Computed values

A thin (110)-oriented layer of Ga2NP (film thickness ~9 Å, plane indexed on the ordered lattice, As replacing the outermost P atoms) was studied in r2SCAN, where its ionization energy equals 5.52 eV.
Within HSEsol, the SrZn2Sn2 (1 0 0) surface [P21/m] (18.7 Å thick film) (remark: doubtful: it includes the strain energy of another functional's geometry) is found to have an E_surf of 0.68 J/m2.
Within r2SCAN, a substitutional P impurity at the Te site (P_Te) (next to 2 Cu and 2 Zr) in Cu2ZrTe3 [C2/m] (substitution level 1/12) is found to have a substitutional energy of 0.67 eV.
Within r2SCAN, a substitutional Cl impurity at the Se site (Cl_Se) (next to 3 Pd) in PtPd2Te4Se2 [Cm] (substitution level 1/6) is found to have a lattice parameter a of 12.71 Å, a unit-cell parameter b of 3.935 Å, a c-axis length of 8.844 Å, an average distance from the dopant site to its 3 nearest neighbors of 2.641 Å and a ΔV/V (per-atom volumes) of 0.629 %.
ZrPtIn [F-43m] was studied in r2SCAN, where its lattice parameter a equals 6.410 Å, its theoretical density equals 10.12 g/cc, its mean nearest-neighbour (NN) spacing equals 2.776 Å and its minimum nearest-neighbour distance equals 2.776 Å.
A neutral missing Sr atom (v_Sr) in SrPd3Au2 [P6/mmm] (36-atom host supercell) was studied in r2SCAN, where its N(E) within ~0.4 eV of E_F equals 0.609 states/eV per atom.
Within r2SCAN, Ta6NbWC8 [Immm] is found to have a lattice parameter a of 6.300 Å, a unit-cell parameter b of 6.304 Å and a c-axis length of 8.915 Å.
Within PBEsol, a neutral Ag interstitial in KAgRuF6 [P312] (27-atom cell, from the pure elements) is found to have an E_f of 1.36 eV.
Within SevenNet-l3i5 (machine-learned potential), Ti2Rh5Si [Pbam] is found to have a K_0 of 203 GPa.
the BaCF (0 1 0) surface [C2/m] (10.8 Å thick film) was studied in PBEsol (remark: doubtful: the cell isn't fully relaxed), where its EA equals 1.11 eV.
Within PBEsol+D3(BJ), KAlSe2 [C2/c] is found to have a volume per atom of 27.1 Å^3/atom.
Within HISS, tusionite (MnB2SnO6) is found to have a calculated widest band gap in the vicinity of the Fermi level of 5.418 eV, a calculated gap between the highest occupied and lowest unoccupied levels of 5.418 eV and a maximum spin magnetic moment on a single atom of 4.532 μB.